When CsTlCu2Br3Cl (No. 1) is calculated with r²SCAN, the density is 4.504 g/cm³, the mean distance to the nearest neighbour is 2.475 Å, the lattice constant a is 6.751 Å, the lattice constant b is 7.048 Å, the lattice constant c is 7.173 Å and the mean distance from Cl to its nearest neighbour is 2.125 Å.

We ran r²SCAN on ZrVAs (No. 69) and found that its density is 7.223 g/cm³, its mean distance to the nearest neighbour is 2.642 Å and its mean distance from V to its 8 nearest neighbours is 2.626 Å.

When ZrVC (No. 122) is calculated with r²SCAN, the density is 6.107 g/cm³, the mean distance to the nearest neighbour is 2.098 Å, the lattice constant a is 7.291 Å, the lattice constant c is 6.309 Å and the mean distance from the Zr site to its 3 nearest neighbours is 2.252 Å.

We ran HSE06+D3 on LiYCl4 (No. 12) and found that its density is 2.550 g/cm³, its mean distance to the nearest neighbour is 2.610 Å, its lattice constant a is 13.72 Å, its lattice constant b is 3.912 Å, its lattice constant c is 6.603 Å and its β of the conventional cell is 119.1 °.